Simulation summary

compound, symmetry, method, computed smallest direct gap [eV]
ZrS2, "R-3m, rhombohedral", HSE06+D3(BJ), 2.476
Ag8SF6, "R-3, rhombohedral", B3LYP+SOC, 1.618